First-principles data

harmonic transition-state theory on rev-vdW-DF2 gives the Langmuir–Hinshelwood step cyclo[C(CH3)CH(O)CHCCH](a) + O(a) → cyclo[C(CH3)CCCHCH(O)](a) + OH(a) over Ir(100) (remark: this method missed its lab check on barriers) a log10 of the forward rate constant in s⁻¹ at 200 °C, per site at unit coverages of 0.0, a log10 of the forward rate constant in s⁻¹ at 300 °C, per site at unit coverages of 2.3, a log10 of the forward rate constant in s⁻¹ at 400 °C, per site at unit coverages of 3.9 and a log10 of the reverse rate constant in s⁻¹ at 300 °C, per site at unit coverages of 1.4.
harmonic transition-state theory on r2SCAN+rVV10//rev-vdW-DF2 gives CH3CH2I(a) → CH2CH2I(a) + H(a) on the Rh(111) surface with a preadsorbed chlorine density of 6.0 atoms/nm² (1.01 nm² surface supercell) (remark: the same calculation in rev-vdW-DF2 missed its lab check on clean surfaces' barriers; the slab's lower magnetic state isn't used) a log10 kf(200 °C) in s⁻¹ of 1.2, a log10 kf(300 °C) in s⁻¹ of 3.1, a log10 kf(400 °C) in s⁻¹ of 4.4 and a log10 of the reverse rate constant in s⁻¹ at 300 °C, per site at unit coverages of 8.4.
harmonic transition-state theory on RPBE//rev-vdW-DF2 gives decomposition of adsorbed HCOOH to adsorbed HCO and adsorbed OH on Mo(321) with 7.2 preadsorbed Cl atoms per nm² (1.11 nm² surface supercell) (remark: the layer rearranges into a higher form than its reference, and a lower one may exist; the reactant is unbound in this method, so this means little) a log10 kf(200 °C) in s⁻¹ of 8.9, a log10 kf(300 °C) in s⁻¹ of 9.6 and a log10 kf(400 °C) in s⁻¹ of 10.1.
harmonic transition-state theory on rev-vdW-DF2 predicts that breakdown of CH3N(C)CHCO already adsorbed on cobalt (0001) into CH3N(C)CH* and CO* (remark: this method missed its lab check on barriers) has a log10 kf(200 °C) in s⁻¹ of 6.6, a log10 kf(300 °C) in s⁻¹ of 7.7, a log10 kf(400 °C) in s⁻¹ of 8.5 and a log10 of the reverse rate constant in s⁻¹ at 300 °C, per site at unit coverages of 5.0.
harmonic transition-state theory on optB88-vdW//rev-vdW-DF2 predicts that the reaction cyclo[CH2CH2CH2CHCH2CH2CHCH]* → cod* + H* on Al/Cu-terminated η2-CuAl(001) (axes b < c < a) (cod: 1,5-cyclooctadiene) (remark: the same calculation in rev-vdW-DF2 missed its lab check on barriers) has a log10 kf(200 °C) in s⁻¹ of -1.2, a log10 kf(300 °C) in s⁻¹ of 1.5, a log10 kf(400 °C) in s⁻¹ of 3.4 and a log10 of the reverse rate constant in s⁻¹ at 300 °C, per site at unit coverages of 2.7.
harmonic transition-state theory on rev-vdW-DF2 gives the reaction Zr(CH3)2Cp2* + H* → Zr(CH3)2(Cp)* + CpH* on Si-terminated ZrSi2(021) (axes c < a < b) (remark: this method missed its lab check on barriers; the saddle is only one stage's, and another may be higher; a much lower path may exist; DFT didn't follow the whole path) a log10 of the forward rate constant in s⁻¹ at 200 °C, per site at unit coverages of -11.9, a log10 of the forward rate constant in s⁻¹ at 300 °C, per site at unit coverages of -7.5, a log10 of the forward rate constant in s⁻¹ at 400 °C, per site at unit coverages of -4.4 and a log10 of the reverse rate constant in s⁻¹ at 300 °C, per site at unit coverages of -9.2.
harmonic transition-state theory on optB88-vdW//rev-vdW-DF2 predicts that the reaction acac* → CH3C(CH)O* + CH3CO* on Al/Ru-terminated RuAl(110) (acac: acetylacetonate) (remark: the same calculation in rev-vdW-DF2 missed its lab check on barriers) has a log10 kf(200 °C) in s⁻¹ of 5.8, a log10 kf(300 °C) in s⁻¹ of 7.1, a log10 kf(400 °C) in s⁻¹ of 8.1 and a log10 of the reverse rate constant in s⁻¹ at 300 °C, per site at unit coverages of 3.1.
harmonic transition-state theory on RPBE//rev-vdW-DF2 gives the reaction Co(EtCp)2* → Co(cyclo[C(CHCH3)CHCHCHCH])(EtCp)* + H* on Co/Si-terminated CoSi2(110) a log10 kf(200 °C) in s⁻¹ of -2.8, a log10 kf(300 °C) in s⁻¹ of -0.4, a log10 kf(400 °C) in s⁻¹ of 1.3, a log10 of the reverse rate constant in s⁻¹ at 300 °C, per site at unit coverages of 13.1 and a log10 of the reaction probability per gas-surface collision at 300 °C of -16.3.
harmonic transition-state theory on optB88-vdW//rev-vdW-DF2 predicts that cyclo[CH(SiCl3)CHCHCHCH]* → Cp(ads) + SiCl3* on the Si-terminated (110) surface of Mo5Si3 (remark: the same calculation in rev-vdW-DF2 missed its lab check on barriers) has a log10 kf(200 °C) in s⁻¹ of -5.4, a log10 kf(300 °C) in s⁻¹ of -2.0, a log10 kf(400 °C) in s⁻¹ of 0.4, a log10 of the reverse rate constant in s⁻¹ at 300 °C, per site at unit coverages of -3.7 and a log10 of the reaction probability per gas-surface collision at 300 °C of -7.1.
harmonic transition-state theory on rev-vdW-DF2 predicts that CHCHCCHC(ads) → CHCHCCH(ads) + C(ads) on Al-terminated NiAl(100) (remark: this method missed its lab check on barriers) has a log10 kf(200 °C) in s⁻¹ of 0.5, a log10 kf(300 °C) in s⁻¹ of 2.6, a log10 kf(400 °C) in s⁻¹ of 4.1 and a log10 of the reverse rate constant in s⁻¹ at 300 °C, per site at unit coverages of -1.8.
harmonic transition-state theory on RPBE//rev-vdW-DF2 gives the reaction Hf(cyclo[CCHCHCHCH])Cl* → HfCl* + cyclo[CCHCHCHCH]* on Hf/N-terminated HfN(100) (remark: the saddle is mainly another motion than the bond's breaking) a log10 kf(200 °C) in s⁻¹ of -12.1, a log10 kf(300 °C) in s⁻¹ of -7.7, a log10 kf(400 °C) in s⁻¹ of -4.5 and a log10 of the reverse rate constant in s⁻¹ at 300 °C, per site at unit coverages of 9.5.
harmonic transition-state theory on r2SCAN+rVV10//rev-vdW-DF2 predicts that the reaction Hf(N(CH3)2)4* + H* → Hf(N(CH3)2)3* + HN(CH3)2* on Si-terminated HfSi(210) (axes b < c < a) (remark: the same calculation in rev-vdW-DF2 missed its lab check on barriers; the saddle is only one stage's, and another may be higher; DFT didn't follow the whole path) has a log10 of the forward rate constant in s⁻¹ at 200 °C, per site at unit coverages of 1.5, a log10 of the forward rate constant in s⁻¹ at 300 °C, per site at unit coverages of 3.6, a log10 of the forward rate constant in s⁻¹ at 400 °C, per site at unit coverages of 5.0 and a log10 of the reverse rate constant in s⁻¹ at 300 °C, per site at unit coverages of -5.1.
harmonic transition-state theory on r2SCAN+rVV10//rev-vdW-DF2 predicts that CH3CH(CH3)OH(a) → CH3CH(CH3)O(a) + H(a) on the Ru(0001) surface with a preadsorbed chlorine density of 5.9 atoms/nm² (1.02 nm² surface supercell) (remark: the same calculation in rev-vdW-DF2 missed its lab check on clean surfaces' barriers; may be too fast, as any rise to the separated fragments isn't counted) has a log10 kf(200 °C) in s⁻¹ of 3.0, a log10 kf(300 °C) in s⁻¹ of 4.7 and a log10 kf(400 °C) in s⁻¹ of 5.9.
harmonic transition-state theory on rev-vdW-DF2 gives the splitting of surface-bound CH2N into surface-bound CH2 and one nitrogen adatom on the nickel/silicon-terminated (010) face of NiSi (b the shortest axis, c the longest) (remark: this method missed its lab check on barriers) a log10 kf(200 °C) in s⁻¹ of 0.3, a log10 kf(300 °C) in s⁻¹ of 2.7, a log10 kf(400 °C) in s⁻¹ of 4.4 and a log10 of the reverse rate constant in s⁻¹ at 300 °C, per site at unit coverages of -5.7.
harmonic transition-state theory on rev-vdW-DF2 predicts that the reaction Pt(acac)* + O* → Pt* + CH3C(O)2CHC(CH3)O* on Pt(111) (acac: acetylacetonate) (remark: this method missed its lab check on barriers; the path may rise further; the barrier may be too low, as DFT didn't follow the whole path; only an estimate, as no saddle converged) has a log10 of the forward rate constant in s⁻¹ at 200 °C, per site at unit coverages of -6.6, a log10 of the forward rate constant in s⁻¹ at 300 °C, per site at unit coverages of -3.4, a log10 of the forward rate constant in s⁻¹ at 400 °C, per site at unit coverages of -1.3 and a log10 of the reverse rate constant in s⁻¹ at 300 °C, per site at unit coverages of 5.3.
harmonic transition-state theory on optB88-vdW//rev-vdW-DF2 gives the reaction Si2H6* → SiH3SiH2* + H* on Si-terminated PtSi(011) (axes b < a < c) precovered with 3.8 CH2CHCH2 per nm² (1.58 nm² cell) (remark: the same calculation in rev-vdW-DF2 missed its lab check on clean surfaces' barriers; the saddle has no imaginary mode on a rigid slab; the barrier may be too low, as DFT didn't follow the whole path) a log10 kf(200 °C) in s⁻¹ of 3.6, a log10 kf(300 °C) in s⁻¹ of 4.8, a log10 kf(400 °C) in s⁻¹ of 5.7, a log10 of the reverse rate constant in s⁻¹ at 300 °C, per site at unit coverages of -0.8 and a log10(reaction probability per collision from the gas) at 300 °C, site blocking by the layer ignored of -6.1.
harmonic transition-state theory on r2SCAN+rVV10//rev-vdW-DF2 predicts that the reaction NH* → H* + N* on Al/Co-terminated CoAl(110) precovered with 6.6 AlCl per nm² (0.91 nm² cell) (remark: the same calculation in rev-vdW-DF2 missed its lab check on clean surfaces' barriers; the barrier may be too high, as the path starts above the reactants' lowest state; the layer rearranges into a higher form than its reference, and a lower one may exist; the slab's lower magnetic state isn't used) has a log10 kf(200 °C) in s⁻¹ of -4.1, a log10 kf(300 °C) in s⁻¹ of -1.1, a log10 kf(400 °C) in s⁻¹ of 1.1 and a log10 of the reverse rate constant in s⁻¹ at 300 °C, per site at unit coverages of -2.1.
harmonic transition-state theory on r2SCAN+rVV10//rev-vdW-DF2 predicts that the surface reaction Al(CH3)3Cl* + NiCl* ⟶ Al(CH3)2Cl* + Ni(CH3)Cl* on the Al-terminated Ni2Al3(10-11) slab (remark: the same calculation in rev-vdW-DF2 missed its lab check on barriers; the barrier may be far too high, as the path may not begin at the reactant's lowest pose; only an estimate, as no saddle converged) has a log10 of the forward rate constant in s⁻¹ at 200 °C, per site at unit coverages of -1.8, a log10 of the forward rate constant in s⁻¹ at 300 °C, per site at unit coverages of 0.3, a log10 of the forward rate constant in s⁻¹ at 400 °C, per site at unit coverages of 1.7 and a log10 of the reverse rate constant in s⁻¹ at 300 °C, per site at unit coverages of -4.0.
harmonic transition-state theory on rev-vdW-DF2 gives the reaction SiH2Cl2* → SiH2Cl* + Cl* on Si-terminated Mo3Si(110) precovered with 3.7 PF3 per nm² (1.35 nm² surface supercell) (remark: this method missed its lab check on clean surfaces' barriers; the layer rearranges into a higher form than its reference, and a lower one may exist; an adsorbed state may be short-lived) a log10 kf(200 °C) in s⁻¹ of 8.8, a log10 kf(300 °C) in s⁻¹ of 9.6 and a log10 kf(400 °C) in s⁻¹ of 10.1.
harmonic transition-state theory on optB88-vdW//rev-vdW-DF2 predicts that Ti(CH3)Cl3* → TiCl3* + CH3* on Al-terminated Al3Ti(110) with 3.6 CH3CH(CH2)CH3 nm⁻² preadsorbed (1.4 nm² surface supercell) (remark: the same calculation in rev-vdW-DF2 missed its lab check on clean surfaces' barriers; the barrier may be too high, as the path starts above the reactants' lowest state; the layer rearranges into a higher form than its reference, and a lower one may exist; a lower path may have been missed; DFT didn't follow the whole path; may be too fast, as any rise to the separated fragments isn't counted) has a log10 kf(200 °C) in s⁻¹ of -1.3, a log10 kf(300 °C) in s⁻¹ of 0.8, a log10 kf(400 °C) in s⁻¹ of 2.4 and a log10(reaction probability per collision from the gas) at 300 °C, site blocking by the layer ignored of -9.1.
harmonic transition-state theory on rev-vdW-DF2 gives Al(N(CH3)2)(C2H5)_ads → Al(C2H5)_ads + N(CH3)2_ads on Al-terminated D023-ZrAl3(110) (remark: this method missed its lab check on barriers) a log10 kf(200 °C) in s⁻¹ of 6.1, a log10 kf(300 °C) in s⁻¹ of 7.5, a log10 kf(400 °C) in s⁻¹ of 8.4 and a log10 of the reverse rate constant in s⁻¹ at 300 °C, per site at unit coverages of 6.4.
harmonic transition-state theory on optB88-vdW//rev-vdW-DF2 predicts that the reaction H2O* + O* → 2 OH* on Si-terminated TaSi2(10-12) precovered with 11.8 O per nm² (1.53 nm² surface supercell) (remark: the same calculation in rev-vdW-DF2 missed its lab check on clean surfaces' barriers; the surface itself rearranges; the layer rearranges into a lower form than its reference; the layer has a lower arrangement that the search missed; the barrier may be too low, as DFT didn't follow the whole path) has a log10 of the forward rate constant in s⁻¹ at 200 °C, per site at unit coverages of 8.9, a log10 of the forward rate constant in s⁻¹ at 300 °C, per site at unit coverages of 9.6, a log10 of the forward rate constant in s⁻¹ at 400 °C, per site at unit coverages of 10.0 and a log10 of the reverse rate constant in s⁻¹ at 300 °C, per site at unit coverages of -10.1.
harmonic transition-state theory on r2SCAN+rVV10//rev-vdW-DF2 predicts that the reaction Si2Cl6* → 2 SiCl3* on Si-terminated IrSi(011) (axes b < a < c) precovered with 5.1 F per nm² (1.57 nm² surface supercell) (remark: the same calculation in rev-vdW-DF2 missed its lab check on clean surfaces' barriers; only an estimate, as no saddle converged; may be too fast, as any rise to the separated fragments isn't counted) has a log10 kf(200 °C) in s⁻¹ of -16.1, a log10 kf(300 °C) in s⁻¹ of -11.1, a log10 kf(400 °C) in s⁻¹ of -7.5 and a log10(reaction probability per collision from the gas) at 300 °C, site blocking by the layer ignored of -22.9.
harmonic transition-state theory on rev-vdW-DF2 gives the reaction Cu(Me-amd)* → Cu* + Me-amd* on Al-terminated θ-CuAl2(001) (Me-amd: N,N'-dimethylacetamidinate) (remark: this method missed its lab check on barriers; the saddle has no imaginary mode on a rigid slab) a log10 kf(200 °C) in s⁻¹ of 9.5, a log10 kf(300 °C) in s⁻¹ of 10.0 and a log10 kf(400 °C) in s⁻¹ of 10.3.